First-principles data

Ga₈Cu₃Lu₃ (Immm, No. 71) by r2SCAN -> enthalpy of formation -0.47 eV per atom
AlMg₂B₂ (R3̄m, No. 166) by r2SCAN -> bulk modulus B_0 95 GPa
VMnCsS₄ (I4̄, No. 82) by r2SCAN -> ρ 3.04 g/cm3, E_coh 4.08 eV per atom
CePO₄ (cerium phosphate) (P6₂22, No. 180) by r2SCAN+U (remark: the magnetic order is undecided) -> maximum local magnetic moment 0.96 Bohr magnetons, saturation magnetic polarisation J_s 0.04 T, energy gain of the FM state over the most stable alternative spin configuration 0.0 meV per magnetic atom
URhGe (uranium rhodium germanium) (P6̄2m, No. 189), species: O2 by r2SCAN -> energy released on O₂ uptake 10.17 eV per molecule, gravimetric O₂ uptake in the first step 3.9 %
Cs₅S₂Cl (P2₁2₁2₁, No. 19) by r2SCAN+rVV10 -> cell volume per atom 39.6 A^3/atom
perovskite LuGaO3 (Pnma) by LDA, of the electrons alone, at long wavelengths -> refractive index 2.137, double refraction 0.039
PtNaSb (P6₃/mmc, No. 194) by r2SCAN+rVV10 -> enthalpy of formation -0.47 eV per atom
BaSrB4C4 (I422) by r2SCAN -> magnetic moment per atom 0.00 μB per atom
CuKBr₃ (P2₁/c, No. 14) by r2SCAN+rVV10 -> enthalpy of formation -1.05 eV per atom
Pd₃Ni₅ (P4/mmm, No. 123) by r2SCAN -> ρ 10.30 g/cm3, decomposition energy ΔE_d (compound minus competing phases) 57 meV/atom, E_coh 4.40 eV per atom, D(E_F) 1.28 per eV per atom
Ni3FeO4 (Cmmm) by r2SCAN+U -> magnetic moment per atom 0.00 μB per atom
YLa₂C₆ (C2/m, No. 12) by r2SCAN -> ρ 5.06 g/cm3, decomposition energy ΔE_d (compound minus competing phases) 23 meV/atom, E_coh 6.74 eV per atom, D(E_F) 0.30 per eV per atom
BeMoB (P6₃/mmc, No. 194) by r2SCAN -> theoretical band-gap energy 0.00 eV
Bi₂O₃ (bismuth oxide) (Iba2, No. 45) by r2SCAN+rVV10 -> enthalpy of formation -1.33 eV per atom [observed: Bi2O3 (P21/c): formation enthalpy = -137.1 kcal/mol (291 K)]
Pd₃Rb₂Se₄ (Fddd, No. 70) by r2SCAN+rVV10 -> ρ 5.67 g/cm3, decomposition energy ΔE_d (compound minus competing phases) -58 meV/atom, E_coh 3.68 eV per atom